Relaxed structures from a DFT study of an O vacancy near the interface of GeO2 on Ge(111)

They can include metastable forms and reference structures, such as a clean host or a free molecule. Learned potentials proposed many of the starting structures, and made any amorphous part.

A periodic cell (Ge119H4O63, charge -2), relaxed in r2SCAN:
186
Lattice="12.0419 0 0 -2.007 10.4286 0 0.332 0.7601 27.855" pbc="T T T"
Ge 4.274 0.2 0.687
Ge 6.222 3.675 0.78
Ge 2.136 3.604 0.94
Ge 0.018 7.149 0.946
Ge 4.136 7.209 0.866
Ge 11.995 0.275 0.994
Ge 10.159 3.738 1.118
Ge 8.188 0.221 1.156
Ge 8.21 7.264 1.201
Ge 0.119 9.545 1.465
Ge 4.205 2.491 1.605
Ge 2.12 6.001 1.594
Ge 6.13 6.017 1.619
Ge 0.12 2.553 1.848
Ge 8.135 2.562 1.829
Ge 4.12 9.463 1.773
Ge 10.147 6.021 1.971
Ge 8.137 9.523 2.043
Ge 0.083 9.538 4.03
Ge 4.127 2.542 4.101
Ge 2.087 6.023 4.093
Ge 6.111 6.024 4.123
Ge 4.107 9.5 4.213
Ge 0.107 2.561 4.283
Ge 8.103 2.575 4.272
Ge 10.122 6.02 4.383
Ge 8.136 9.512 4.433
Ge 4.097 4.864 4.947
Ge 2.131 1.377 4.991
Ge 6.092 1.386 5.025
Ge 2.063 8.34 4.95
Ge 10.12 1.431 5.102
Ge 0.127 4.872 5.081
Ge 8.066 4.883 5.096
Ge 6.088 8.315 5.062
Ge 10.187 8.358 5.101
Ge 4.062 4.863 7.432
Ge 2.059 8.331 7.448
Ge 2.095 1.382 7.478
Ge 6.091 1.393 7.483
Ge 10.094 1.426 7.538
Ge 0.096 4.854 7.535
Ge 6.073 8.312 7.52
Ge 8.052 4.883 7.552
Ge 10.113 8.348 7.561
Ge 12.101 0.255 8.325
Ge 6.028 3.703 8.334
Ge 10.08 3.742 8.347
Ge 0.074 7.164 8.341
Ge 4.052 7.156 8.316
Ge 2.087 10.647 8.296
Ge 6.083 10.646 8.309
Ge 2.101 3.689 8.354
Ge 8.08 7.191 8.392
Ge 2.092 3.689 10.841
Ge 5.988 3.69 10.804
Ge 10.039 3.748 10.804
Ge 0.05 7.146 10.786
Ge 4.056 7.144 10.791
Ge 2.095 10.646 10.757
Ge 6.087 10.649 10.767
Ge 10.065 10.709 10.778
Ge 8.035 7.184 10.87
Ge 0.048 9.5 11.442
Ge 8.006 2.541 11.55
Ge 0.022 2.614 11.6
Ge 4.095 9.462 11.572
Ge 2.054 6.014 11.67
Ge 6.021 5.97 11.709
Ge 10.066 6.048 11.667
Ge 8.088 9.518 11.657
Ge 4.051 2.471 11.762
Ge 0.041 9.482 13.835
Ge 7.979 2.553 13.981
Ge -0.006 2.671 14.045
Ge 4.137 9.439 14.014
Ge 2.028 6.045 14.14
Ge 10.022 6.042 14.126
Ge 8.091 9.542 14.132
Ge 5.986 5.911 14.198
Ge 4.015 2.388 14.294
Ge 10.003 1.503 14.746
Ge 2.042 8.445 14.739
Ge 1.837 1.278 14.791
Ge 10.147 8.387 14.809
Ge 8.048 4.808 14.872
Ge 6.132 8.26 14.874
Ge 6.131 1.225 14.98
Ge 3.915 4.717 15.031
Ge -0.003 4.974 14.977
O 9.693 1.988 16.45
H 8.173 4.709 16.39
O 1.165 1.036 16.454
O 1.857 8.903 16.483
O 10.585 8.545 16.565
O 6.441 0.554 16.653
O 6.48 8.226 16.655
O 3.647 4.442 16.784
O 3.983 7.23 17.207
Ge 0.242 5.367 17.429
Ge -1.357 10.077 17.392
O 6.199 5.589 17.804
Ge 5.62 7.24 17.806
Ge 2.453 7.889 17.769
Ge 10.026 1.351 18.021
O 9.048 10.362 17.979
O 6.332 2.853 18.064
O 1.095 3.95 18.108
O 1.327 6.615 18.056
Ge 2.836 3.868 18.192
O 10.751 5.746 18.202
Ge 6.767 1.154 18.267
O 3.209 2.169 18.411
O -0.167 9.981 18.684
O 8.461 1.021 18.756
O 10.923 2.616 18.834
Ge 6.768 4.329 18.866
O 8.49 4.391 19.078
O 8.522 7.235 19.204
O 2.765 8.698 19.265
Ge 9.504 5.788 19.39
O 5.795 7.917 19.411
Ge 2.487 0.978 19.487
O 3.442 4.845 19.529
Ge 3.357 10.226 19.905
Ge 7.339 7.97 20.263
Ge 11.771 2.554 20.358
O 7.726 9.651 20.435
O 1.184 1.602 20.454
O 6.08 4.291 20.475
O 1.854 10.971 20.473
O 0.235 4.124 20.903
Ge 4.42 4.596 20.939
O 10.011 5.791 21.049
O 10.541 1.894 21.418
O 4.231 9.828 21.374
O 0.568 6.795 21.616
O 7.212 7.038 21.745
Ge -0.517 5.406 21.837
Ge 7.99 10.711 21.787
O 3.83 3.248 21.875
O 4.474 6.047 21.898
O 0.285 9.608 22.519
O 9.336 9.964 22.618
O 6.507 10.831 22.687
Ge 5.854 6.663 22.791
Ge 0.931 7.999 22.814
Ge 4.018 9.203 22.991
O 2.635 8.129 23.09
H 11.282 5.031 23.276
O 2.013 1.849 23.478
Ge 3.318 3.009 23.517
O 5.329 8.16 23.509
H 6.695 11.056 23.612
O 6.315 5.439 23.987
Ge 0.093 10.599 23.955
O 2.723 4.514 24.175
O 0.022 7.544 24.248
O 4.059 10.487 24.181
Ge 9.257 9.747 24.333
O 8.809 8.087 24.526
O 4.614 2.467 24.57
O -1.241 10.181 24.977
O 8.073 10.86 24.968
O 1.406 10.323 25.076
Ge 4.882 0.835 25.201
O 10.061 3.099 25.711
Ge 6.166 5.475 25.749
Ge 2.91 5.099 25.813
O -0.133 5.179 25.776
Ge 0.451 6.829 25.766
O 9.21 5.73 25.884
O 2.182 6.683 25.909
Ge 8.505 7.307 26.045
O 6.789 7.036 26.245
O 4.52 5.523 26.277
Ge 10.202 1.482 26.367
Ge 10.413 4.613 26.545
O 6.845 4.26 26.826
O 5.344 0.918 26.86
O 2.32 3.991 27.016
O -0.154 7.797 27.062
O 8.768 1.012 27.233
O 11.749 1.324 27.16
H 4.458 8.114 27.202
O 8.945 8.39 27.32

A periodic cell (Ge119H4O63, charge +2), relaxed in r2SCAN:
186
Lattice="12.0419 0 0 -2.007 10.4286 0 0.332 0.7601 27.855" pbc="T T T"
Ge 4.213 0.214 0.78
Ge 6.183 3.688 0.761
Ge 4.096 7.22 0.845
Ge 2.099 3.615 0.916
Ge -0.033 7.143 0.948
Ge 11.91 0.303 0.979
Ge 10.09 3.751 1.114
Ge 8.128 0.233 1.157
Ge 8.166 7.278 1.189
Ge 0.03 9.55 1.46
Ge 4.167 2.525 1.626
Ge 2.088 6.013 1.578
Ge 6.093 6.024 1.602
Ge 0.071 2.58 1.816
Ge 8.09 2.575 1.836
Ge 4.09 9.457 1.796
Ge 10.099 6.024 1.977
Ge 8.082 9.525 2.046
Ge 0.057 9.526 4.034
Ge 4.113 2.531 4.113
Ge 2.062 6.014 4.078
Ge 6.078 6.005 4.108
Ge 0.074 2.558 4.248
Ge 4.078 9.494 4.232
Ge 8.073 2.58 4.271
Ge 10.094 6.019 4.383
Ge 8.089 9.509 4.429
Ge 2.1 1.38 4.984
Ge 6.084 1.384 5.048
Ge 4.066 4.849 4.955
Ge 2.039 8.329 4.96
Ge 10.096 1.431 5.095
Ge 0.109 4.865 5.067
Ge 8.042 4.885 5.106
Ge 6.06 8.286 5.068
Ge 10.15 8.363 5.101
Ge 4.037 4.842 7.43
Ge 2.042 8.328 7.444
Ge 2.073 1.382 7.463
Ge 6.073 1.397 7.494
Ge 10.076 1.422 7.523
Ge 0.076 4.851 7.509
Ge 6.045 8.303 7.515
Ge 8.033 4.881 7.555
Ge 10.106 8.355 7.561
Ge 12.088 0.264 8.319
Ge 6.015 3.707 8.341
Ge 10.076 3.738 8.32
Ge 4.031 7.134 8.304
Ge 0.07 7.156 8.329
Ge 6.072 10.638 8.294
Ge 2.071 10.65 8.279
Ge 2.067 3.682 8.357
Ge 8.062 7.195 8.378
Ge 6.07 10.635 10.744
Ge 2.081 10.656 10.726
Ge 2.043 3.689 10.848
Ge 5.974 3.707 10.803
Ge 10.049 3.746 10.762
Ge 0.062 7.145 10.769
Ge 4.034 7.114 10.768
Ge 10.064 10.708 10.769
Ge 8.027 7.186 10.853
Ge 0.052 9.499 11.416
Ge 8.019 2.549 11.471
Ge 4.067 9.437 11.515
Ge -0.022 2.589 11.646
Ge 10.068 6.052 11.61
Ge 8.082 9.525 11.636
Ge 4.019 2.486 11.72
Ge 2.044 6.004 11.712
Ge 6.007 5.993 11.723
Ge 0.052 9.484 13.801
Ge 7.953 2.595 13.885
Ge 4.106 9.382 13.946
Ge -0.059 2.644 14.134
Ge 10.029 6.043 14.056
Ge 8.102 9.523 14.118
Ge 3.969 2.43 14.239
Ge 5.97 5.937 14.237
Ge 2.005 6.033 14.215
Ge 6.075 1.231 14.716
Ge 9.897 1.465 14.75
Ge 1.838 1.26 14.781
Ge 8.055 4.843 14.817
Ge 2.017 8.444 14.784
Ge 10.181 8.372 14.774
Ge 6.129 8.304 14.868
Ge -0.056 4.953 14.995
Ge 3.919 4.724 15.099
H 8.309 4.714 16.314
O 6.57 0.689 16.406
O 1.301 0.97 16.468
O -1.281 8.46 16.491
O 1.899 8.938 16.516
O 9.355 1.726 16.592
O 6.517 8.429 16.626
O 3.812 4.349 16.839
O 4.093 7.366 17.21
Ge -1.231 9.98 17.349
Ge 7.614 1.649 17.373
Ge 0.244 5.293 17.431
O 6.741 3.114 17.599
O 1.593 6.393 17.641
O 6.352 5.792 17.72
O 9.067 10.148 17.675
Ge 5.721 7.42 17.812
Ge 2.498 7.853 17.759
O 1.119 3.856 18.021
Ge 10.122 1.054 18.181
Ge 2.861 3.852 18.216
O 10.982 5.931 18.404
O 3.24 2.16 18.514
Ge 6.924 4.475 18.699
O 8.44 0.948 18.756
O 11.069 2.366 18.775
O -0.209 9.97 18.754
O 8.634 4.528 19.011
O 8.633 7.353 19.243
O 5.905 8.064 19.419
O 2.564 8.466 19.372
Ge 9.612 5.913 19.469
Ge 2.483 0.965 19.556
O 3.399 4.846 19.565
Ge 3.227 9.971 20.093
O 6.099 4.15 20.191
Ge 7.445 8.118 20.278
O 7.893 9.819 20.342
Ge 11.809 2.557 20.373
O 1.2 1.6 20.547
O 1.765 10.852 20.598
O 0.189 4.194 20.722
Ge 4.528 4.565 20.862
O 10.018 5.846 21.15
O 10.517 2.013 21.421
O 4.057 9.522 21.569
O 0.607 6.754 21.687
O 4.697 6.036 21.775
O 7.297 7.262 21.798
Ge 8.005 10.814 21.793
O 4.014 3.246 21.88
Ge -0.485 5.372 21.852
O 0.312 9.534 22.618
O 9.338 10.053 22.618
O 6.466 10.802 22.589
Ge 5.963 6.683 22.796
Ge 0.9 7.915 22.946
Ge 3.95 9.031 23.235
H 11.378 4.841 23.251
O 2.124 1.837 23.427
O 2.571 7.968 23.414
Ge 3.437 2.988 23.5
H 6.567 11.016 23.53
O 5.315 8.033 23.679
O 6.442 5.442 23.976
Ge 0.112 10.612 23.987
O 2.81 4.486 24.162
O -0.086 7.41 24.311
Ge 9.248 9.8 24.328
O 4.062 10.352 24.388
O 8.806 8.139 24.521
O 4.698 2.424 24.588
O -1.264 10.262 24.985
O 8.014 10.871 24.951
O 1.369 10.341 25.175
Ge 4.864 0.813 25.288
O 9.923 3.098 25.742
Ge 6.206 5.499 25.726
Ge 2.958 5.08 25.795
Ge 0.42 6.734 25.82
O -0.124 5.073 25.906
O 9.245 5.781 25.852
O 2.149 6.615 25.992
Ge 8.521 7.348 26.03
O 4.556 5.565 26.244
O 6.819 7.044 26.286
Ge 10.109 1.474 26.354
Ge 10.342 4.599 26.551
O 6.853 4.281 26.839
O 5.241 0.965 26.976
O 2.417 3.952 27.019
O -0.188 7.752 27.087
O 8.699 0.962 27.248
O 11.655 1.347 27.167
H 4.421 8.142 27.185
O 8.951 8.408 27.339

A periodic cell (Ge119H4O63, charge +1, net moment 1 μB), relaxed in r2SCAN:
186
Lattice="12.0419 0 0 -2.007 10.4286 0 0.332 0.7601 27.855" pbc="T T T"
Ge 4.213 0.213 0.8
Ge 6.186 3.692 0.778
Ge 2.1 3.617 0.93
Ge 4.097 7.222 0.86
Ge 11.915 0.299 0.991
Ge -0.028 7.145 0.96
Ge 10.092 3.751 1.132
Ge 8.127 0.232 1.173
Ge 8.168 7.279 1.201
Ge 0.022 9.553 1.46
Ge 4.158 2.53 1.627
Ge 2.079 6.017 1.58
Ge 6.087 6.031 1.603
Ge 0.066 2.579 1.821
Ge 8.081 2.575 1.839
Ge 4.081 9.462 1.803
Ge 10.092 6.031 1.979
Ge 8.074 9.53 2.049
Ge 0.059 9.527 4.041
Ge 4.116 2.533 4.119
Ge 2.063 6.014 4.084
Ge 6.082 6.007 4.114
Ge 4.082 9.495 4.241
Ge 0.078 2.56 4.257
Ge 8.076 2.58 4.278
Ge 10.1 6.019 4.388
Ge 8.093 9.508 4.435
Ge 4.059 4.855 4.945
Ge 2.094 1.384 4.979
Ge 6.076 1.388 5.043
Ge 2.034 8.333 4.952
Ge 10.09 1.433 5.089
Ge 0.1 4.868 5.066
Ge 8.038 4.888 5.096
Ge 6.053 8.292 5.062
Ge 10.142 8.366 5.097
Ge 4.04 4.845 7.424
Ge 2.044 8.329 7.441
Ge 2.078 1.383 7.462
Ge 6.076 1.397 7.492
Ge 10.08 1.421 7.52
Ge 0.081 4.853 7.51
Ge 8.037 4.881 7.548
Ge 6.049 8.305 7.512
Ge 10.111 8.353 7.56
Ge 12.086 0.265 8.309
Ge 2.064 3.685 8.347
Ge 6.011 3.711 8.326
Ge 10.072 3.74 8.308
Ge 4.028 7.138 8.291
Ge 0.068 7.16 8.323
Ge 6.068 10.641 8.285
Ge 2.067 10.652 8.271
Ge 8.058 7.196 8.366
Ge 6.074 10.636 10.736
Ge 2.085 10.657 10.72
Ge 2.05 3.691 10.84
Ge 5.979 3.708 10.789
Ge 10.053 3.746 10.751
Ge 0.066 7.147 10.764
Ge 4.037 7.117 10.758
Ge 8.032 7.185 10.843
Ge 10.07 10.706 10.761
Ge 0.053 9.502 11.412
Ge 8.017 2.552 11.456
Ge 4.066 9.438 11.505
Ge -0.02 2.592 11.629
Ge 10.068 6.053 11.598
Ge 8.082 9.526 11.621
Ge 4.02 2.489 11.708
Ge 2.045 6.008 11.701
Ge 6.006 5.995 11.707
Ge 0.057 9.485 13.798
Ge 7.959 2.596 13.871
Ge 4.109 9.383 13.939
Ge 10.033 6.045 14.046
Ge -0.049 2.646 14.117
Ge 8.105 9.522 14.106
Ge 3.976 2.431 14.23
Ge 5.974 5.938 14.224
Ge 2.014 6.035 14.206
Ge 6.08 1.232 14.708
Ge 9.905 1.468 14.723
Ge 1.843 1.264 14.774
Ge 8.056 4.845 14.807
Ge 2.021 8.445 14.782
Ge 10.181 8.375 14.766
Ge 6.129 8.305 14.861
Ge -0.052 4.956 14.98
Ge 3.924 4.725 15.09
H 8.308 4.715 16.305
O 6.59 0.687 16.399
O 1.302 0.976 16.464
O -1.291 8.461 16.49
O 1.901 8.935 16.521
O 9.37 1.745 16.578
O 6.52 8.426 16.624
O 3.824 4.357 16.838
O 4.094 7.362 17.22
Ge -1.222 9.983 17.341
Ge 7.631 1.656 17.358
Ge 0.248 5.291 17.42
O 6.74 3.107 17.603
O 6.359 5.79 17.721
O 1.59 6.393 17.666
O 9.084 10.165 17.704
Ge 5.726 7.418 17.81
Ge 2.499 7.851 17.765
O 1.127 3.855 18.014
Ge 10.139 1.087 18.161
Ge 2.868 3.856 18.208
O 10.986 5.915 18.409
O 3.249 2.163 18.509
O 8.461 0.961 18.744
Ge 6.923 4.47 18.698
O -0.185 9.964 18.738
O 11.069 2.405 18.767
O 8.633 4.52 19.013
O 8.641 7.345 19.255
O 5.909 8.055 19.421
O 2.569 8.46 19.382
Ge 2.492 0.963 19.544
Ge 9.616 5.901 19.47
O 3.399 4.841 19.566
Ge 3.219 9.96 20.101
O 6.096 4.143 20.19
Ge 7.444 8.103 20.288
Ge 11.815 2.557 20.367
O 7.881 9.802 20.364
O 1.196 1.582 20.526
O 1.769 10.857 20.592
O 0.211 4.183 20.744
Ge 4.526 4.559 20.864
O 10.02 5.817 21.151
O 10.518 2.004 21.402
O 4.066 9.554 21.575
O 0.598 6.753 21.69
O 4.692 6.032 21.773
O 7.296 7.232 21.799
Ge 8.007 10.809 21.802
O 4.016 3.242 21.884
Ge -0.482 5.363 21.862
O 0.304 9.53 22.616
O 9.342 10.064 22.635
O 6.474 10.824 22.61
Ge 5.958 6.671 22.802
Ge 0.895 7.913 22.951
Ge 3.949 9.034 23.231
H 11.379 4.838 23.262
O 2.124 1.832 23.42
O 2.574 7.964 23.387
Ge 3.437 2.984 23.506
H 6.591 11.024 23.552
O 5.317 8.037 23.665
O 6.43 5.431 23.979
Ge 0.109 10.609 23.986
O 2.806 4.479 24.166
O -0.088 7.412 24.314
Ge 9.246 9.807 24.347
O 4.06 10.345 24.393
O 8.81 8.144 24.529
O 4.698 2.413 24.587
O -1.262 10.269 24.993
O 8.012 10.878 24.964
O 1.372 10.329 25.163
Ge 4.863 0.805 25.299
O 9.924 3.102 25.749
Ge 6.202 5.496 25.735
Ge 2.95 5.079 25.802
Ge 0.412 6.736 25.83
O -0.135 5.076 25.904
O 9.24 5.783 25.857
O 2.143 6.617 25.973
Ge 8.517 7.349 26.04
O 4.548 5.572 26.235
O 6.811 7.05 26.27
Ge 10.102 1.481 26.374
Ge 10.336 4.601 26.569
O 6.849 4.283 26.846
O 5.233 0.959 26.982
O 2.408 3.956 27.023
O -0.189 7.758 27.091
O 11.651 1.347 27.176
H 4.414 8.149 27.2
O 8.687 0.972 27.256
O 8.94 8.415 27.341

A periodic cell (Ge119H4O63, charge +2, net moment 2 μB), relaxed in r2SCAN:
186
Lattice="12.0419 0 0 -2.007 10.4286 0 0.332 0.7601 27.855" pbc="T T T"
Ge 4.209 0.216 0.78
Ge 6.181 3.689 0.759
Ge 4.093 7.222 0.843
Ge 2.097 3.616 0.914
Ge -0.036 7.144 0.948
Ge 11.906 0.306 0.977
Ge 10.086 3.753 1.114
Ge 8.123 0.234 1.157
Ge 8.163 7.28 1.187
Ge 0.027 9.551 1.46
Ge 4.164 2.527 1.627
Ge 2.085 6.014 1.578
Ge 6.09 6.026 1.601
Ge 0.069 2.582 1.816
Ge 8.087 2.576 1.837
Ge 4.086 9.458 1.797
Ge 10.097 6.026 1.978
Ge 8.08 9.527 2.046
Ge 0.055 9.527 4.034
Ge 4.111 2.532 4.113
Ge 2.061 6.014 4.077
Ge 6.077 6.005 4.107
Ge 0.073 2.56 4.247
Ge 4.077 9.494 4.232
Ge 8.071 2.581 4.271
Ge 10.092 6.02 4.383
Ge 8.088 9.51 4.429
Ge 2.098 1.381 4.986
Ge 6.082 1.384 5.049
Ge 4.064 4.851 4.954
Ge 2.038 8.329 4.96
Ge 10.095 1.432 5.096
Ge 0.108 4.866 5.067
Ge 8.04 4.886 5.106
Ge 6.059 8.287 5.069
Ge 10.149 8.364 5.103
Ge 4.038 4.842 7.43
Ge 2.043 8.328 7.445
Ge 2.073 1.382 7.465
Ge 6.074 1.396 7.494
Ge 10.077 1.421 7.524
Ge 0.077 4.852 7.509
Ge 6.046 8.302 7.515
Ge 8.033 4.88 7.555
Ge 10.106 8.354 7.563
Ge 12.088 0.263 8.321
Ge 6.014 3.707 8.34
Ge 10.076 3.738 8.319
Ge 4.031 7.134 8.304
Ge 0.071 7.156 8.33
Ge 2.071 10.65 8.28
Ge 6.072 10.637 8.296
Ge 2.067 3.682 8.357
Ge 8.062 7.194 8.378
Ge 6.072 10.633 10.745
Ge 2.083 10.655 10.726
Ge 2.045 3.689 10.848
Ge 5.976 3.706 10.801
Ge 10.052 3.745 10.761
Ge 0.063 7.145 10.77
Ge 4.035 7.113 10.769
Ge 10.067 10.706 10.771
Ge 8.029 7.184 10.854
Ge 0.054 9.498 11.419
Ge 8.02 2.548 11.468
Ge 4.067 9.435 11.516
Ge -0.02 2.588 11.646
Ge 10.069 6.051 11.609
Ge 8.084 9.523 11.636
Ge 4.021 2.485 11.719
Ge 2.045 6.004 11.714
Ge 6.008 5.992 11.722
Ge 0.055 9.482 13.803
Ge 7.959 2.595 13.881
Ge 4.107 9.38 13.948
Ge -0.053 2.643 14.132
Ge 10.031 6.042 14.055
Ge 8.104 9.521 14.118
Ge 3.973 2.429 14.238
Ge 5.971 5.935 14.237
Ge 2.007 6.033 14.217
Ge 6.08 1.231 14.713
Ge 9.902 1.465 14.744
Ge 1.842 1.259 14.781
Ge 8.056 4.842 14.814
Ge 2.019 8.444 14.79
Ge 10.183 8.371 14.774
Ge 6.13 8.303 14.869
Ge -0.055 4.951 14.994
Ge 3.921 4.723 15.098
H 8.31 4.712 16.311
O 6.583 0.693 16.402
O 1.305 0.97 16.468
O -1.28 8.458 16.491
O 1.899 8.937 16.523
O 9.365 1.734 16.588
O 6.519 8.429 16.626
O 3.818 4.348 16.839
O 4.093 7.369 17.216
Ge -1.227 9.979 17.348
Ge 7.626 1.658 17.364
Ge 0.246 5.29 17.431
O 6.743 3.115 17.599
O 1.597 6.387 17.635
O 6.355 5.793 17.72
O 9.07 10.15 17.675
Ge 5.723 7.421 17.814
Ge 2.497 7.849 17.766
O 1.123 3.853 18.02
Ge 10.128 1.058 18.177
Ge 2.865 3.852 18.215
O 10.989 5.932 18.41
O 3.243 2.16 18.514
O 8.446 0.954 18.75
Ge 6.926 4.476 18.699
O 11.074 2.37 18.773
O -0.205 9.969 18.753
O 8.637 4.529 19.008
O 8.636 7.353 19.246
O 5.906 8.065 19.421
O 2.555 8.453 19.384
Ge 9.615 5.913 19.47
Ge 2.487 0.964 19.555
O 3.402 4.846 19.564
Ge 3.211 9.952 20.105
O 6.101 4.149 20.191
Ge 7.447 8.118 20.279
O 7.892 9.821 20.341
Ge 11.813 2.557 20.372
O 1.203 1.598 20.546
O 1.765 10.852 20.598
O 0.193 4.193 20.723
Ge 4.529 4.564 20.861
O 10.017 5.84 21.151
O 10.52 2.015 21.417
O 4.056 9.531 21.576
O 0.603 6.753 21.689
O 4.698 6.036 21.774
O 7.297 7.264 21.8
Ge 8.004 10.817 21.791
O 4.014 3.245 21.879
Ge -0.486 5.369 21.854
O 0.305 9.531 22.621
O 9.337 10.056 22.618
O 6.465 10.809 22.586
Ge 5.963 6.683 22.795
Ge 0.895 7.913 22.948
Ge 3.945 9.027 23.235
H 11.378 4.837 23.252
O 2.122 1.836 23.426
O 2.567 7.964 23.413
Ge 3.436 2.986 23.498
H 6.565 11.027 23.526
O 5.312 8.032 23.678
O 6.444 5.443 23.976
Ge 0.108 10.612 23.988
O 2.809 4.484 24.161
O -0.09 7.406 24.313
Ge 9.244 9.803 24.327
O 4.058 10.346 24.391
O 8.801 8.142 24.52
O 4.697 2.421 24.585
O 8.009 10.874 24.949
O -1.269 10.264 24.986
O 1.364 10.34 25.175
Ge 4.861 0.81 25.287
O 9.917 3.1 25.741
Ge 6.205 5.5 25.725
Ge 2.957 5.079 25.794
O 9.244 5.784 25.85
Ge 0.418 6.731 25.821
O -0.126 5.07 25.909
O 2.146 6.612 25.992
Ge 8.518 7.35 26.029
O 4.555 5.567 26.242
O 6.817 7.044 26.287
Ge 10.102 1.476 26.353
Ge 10.338 4.6 26.551
O 6.852 4.282 26.838
O 5.236 0.969 26.975
O 2.418 3.951 27.018
O -0.191 7.75 27.087
O 8.694 0.963 27.248
O 11.649 1.35 27.166
H 4.419 8.144 27.183
O 8.95 8.41 27.338

A periodic cell (Ge119H4O63, charge +1, net moment 1 μB), relaxed in r2SCAN:
186
Lattice="12.0419 0 0 -2.007 10.4286 0 0.332 0.7601 27.855" pbc="T T T"
Ge 4.238 0.215 0.744
Ge 6.2 3.695 0.773
Ge 2.103 3.637 0.944
Ge -0.014 7.164 0.931
Ge 4.114 7.228 0.857
Ge 11.947 0.311 0.989
Ge 10.132 3.764 1.098
Ge 8.164 0.253 1.158
Ge 8.181 7.282 1.196
Ge 0.057 9.562 1.456
Ge 4.175 2.53 1.602
Ge 2.094 6.034 1.589
Ge 6.106 6.033 1.607
Ge 0.087 2.585 1.841
Ge 8.119 2.594 1.825
Ge 4.112 9.478 1.777
Ge 10.12 6.036 1.962
Ge 8.106 9.536 2.042
Ge 0.085 9.529 4.033
Ge 4.134 2.532 4.101
Ge 2.08 6.022 4.091
Ge 6.105 6.012 4.112
Ge 4.104 9.502 4.221
Ge 0.095 2.561 4.271
Ge 8.102 2.589 4.267
Ge 10.124 6.023 4.374
Ge 8.117 9.517 4.428
Ge 4.089 4.856 4.943
Ge 2.122 1.38 4.984
Ge 6.104 1.391 5.036
Ge 2.064 8.338 4.961
Ge 10.112 1.436 5.104
Ge 0.124 4.869 5.08
Ge 8.067 4.891 5.101
Ge 6.081 8.298 5.062
Ge 10.171 8.367 5.091
Ge 4.076 4.847 7.422
Ge 2.105 1.373 7.464
Ge 6.101 1.391 7.487
Ge 10.102 1.423 7.535
Ge 0.101 4.846 7.527
Ge 2.07 8.326 7.45
Ge 6.079 8.309 7.513
Ge 8.062 4.879 7.553
Ge 10.134 8.351 7.551
Ge 12.115 0.256 8.323
Ge 2.113 3.678 8.338
Ge 6.046 3.698 8.341
Ge 10.093 3.736 8.347
Ge 4.067 7.142 8.307
Ge 0.091 7.154 8.334
Ge 2.102 10.644 8.293
Ge 6.098 10.64 8.307
Ge 8.093 7.191 8.377
Ge 2.116 10.637 10.745
Ge 2.11 3.676 10.818
Ge 6.011 3.68 10.805
Ge 10.06 3.732 10.795
Ge 0.073 7.137 10.773
Ge 4.076 7.126 10.775
Ge 6.104 10.636 10.757
Ge 10.091 10.697 10.773
Ge 8.067 7.175 10.853
Ge 0.079 9.486 11.442
Ge 8.034 2.527 11.557
Ge 0.048 2.6 11.6
Ge 4.117 9.445 11.571
Ge 2.08 5.996 11.662
Ge 6.05 5.97 11.707
Ge 10.095 6.034 11.662
Ge 8.11 9.507 11.658
Ge 4.072 2.457 11.759
Ge 0.076 9.451 13.828
Ge 8.021 2.527 13.985
Ge 0.043 2.651 14.049
Ge 4.173 9.399 14.012
Ge 2.059 6.015 14.136
Ge 10.068 6.01 14.123
Ge 8.131 9.511 14.135
Ge 6.035 5.883 14.203
Ge 4.06 2.354 14.297
Ge 10.055 1.471 14.744
Ge 2.08 8.41 14.743
Ge 1.884 1.238 14.797
Ge 10.195 8.352 14.814
Ge 8.1 4.779 14.883
Ge 6.176 8.23 14.893
Ge 6.183 1.188 14.987
Ge 3.958 4.689 15.027
Ge 0.041 4.945 14.995
O 1.176 0.999 16.426
O 9.713 1.951 16.424
H 8.226 4.684 16.398
O 1.885 8.877 16.466
O 6.463 0.545 16.646
O 10.638 8.513 16.55
O 6.506 8.204 16.655
O 3.686 4.437 16.763
O 4.01 7.226 17.195
Ge 0.264 5.347 17.445
Ge -1.341 10.048 17.391
O 6.223 5.569 17.785
Ge 5.643 7.218 17.82
Ge 2.481 7.876 17.774
O 9.041 10.307 17.899
Ge 10.044 1.313 18.007
O 1.337 6.61 18.03
O 6.354 2.84 18.052
O 1.14 3.93 18.062
O 10.749 5.718 18.148
Ge 2.88 3.848 18.183
Ge 6.779 1.143 18.28
O 3.225 2.143 18.366
O 8.48 0.998 18.733
O -0.156 9.975 18.676
O 10.982 2.566 18.78
Ge 6.791 4.315 18.867
O 8.517 4.376 19.051
O 8.52 7.217 19.179
O 2.778 8.692 19.263
Ge 9.518 5.782 19.369
O 5.812 7.911 19.411
Ge 2.503 0.976 19.476
O 3.481 4.821 19.514
Ge 3.367 10.215 19.925
Ge 11.788 2.552 20.334
Ge 7.363 7.967 20.262
O 1.211 1.615 20.442
O 7.76 9.648 20.41
O 6.103 4.283 20.473
O 1.867 10.976 20.462
O 0.233 4.144 20.823
Ge 4.446 4.589 20.946
O 10.035 5.818 21.02
O 10.541 1.906 21.376
O 4.215 9.831 21.406
O 0.589 6.795 21.612
Ge -0.497 5.405 21.806
O 7.224 7.054 21.755
Ge 7.987 10.725 21.759
O 3.851 3.252 21.895
O 4.491 6.052 21.887
O 0.277 9.611 22.521
O 9.328 9.994 22.614
O 6.497 10.841 22.646
Ge 5.857 6.683 22.79
Ge 0.925 8.003 22.813
Ge 4.004 9.207 23.027
O 2.624 8.133 23.125
H 11.304 4.996 23.236
O 2.01 1.855 23.482
Ge 3.319 3.008 23.53
O 5.324 8.167 23.526
H 8.677 0.679 23.562
O 6.304 5.465 24.006
Ge 0.066 10.602 23.953
O 2.723 4.516 24.192
O 0.002 7.542 24.243
Ge 9.227 9.773 24.322
O 4.041 10.471 24.252
O 8.759 8.118 24.528
O 4.592 2.462 24.614
O -1.274 10.195 24.979
O 8.036 10.881 24.966
O 1.363 10.314 25.097
Ge 4.832 0.824 25.23
O 10.009 3.122 25.727
Ge 2.899 5.111 25.82
O -0.146 5.191 25.802
Ge 6.143 5.498 25.757
Ge 0.44 6.842 25.758
O 9.182 5.762 25.898
O 2.166 6.691 25.942
Ge 8.471 7.338 26.042
O 4.505 5.516 26.324
O 6.764 7.049 26.295
Ge 10.164 1.499 26.355
Ge 10.383 4.64 26.528
O 6.829 4.281 26.843
O 5.229 0.914 26.922
O 2.295 4.017 27.041
O -0.172 7.811 27.062
O 8.741 1.02 27.248
O 11.706 1.354 27.17
H 4.425 8.139 27.197
O 8.925 8.407 27.334
